Computed values

Task: estimate the RPBE//rev-vdW-DF2 result for Al(Me-amd)(CH3) adsorbed on Al-terminated Ni2Al3(10-11) (Me-amd: N,N'-dimethylacetamidinate) (remark: the same calculation in rev-vdW-DF2 missed its lab check).
Answer: formation energy (against Al(s), CH4(g), NH3(g) and H2(g)) 4.19 eV

Task: estimate the PBEsol ΔSCF on HSE06 geometries result for an O atom (bonded to 1 H at 1.01 Å, 2 In at 2.13 to 2.30 Å and 1 Hf at 2.49 Å; bonded to the added H; 1.1 Å into the amorphous InGaZnO4 from the interface) at Hf on Ga's site with added H (charge +2; 2.3 Å into the amorphous InGaZnO4 from the interface) in a stack of amorphous HfO2 on amorphous InGaZnO4 (remark: atoms' shifts narrowly missed their lab check; one small model of the interface; includes a wider rearrangement of the stack).
Answer: core-level O 1s binding-energy shift (relative to the same atom without the defect) 1.56 eV, initial-state part of the O 1s shift (relative to the same atom without the defect) 1.01 eV and final-state (screening) part of the O 1s shift (relative to the same atom without the defect) 0.55 eV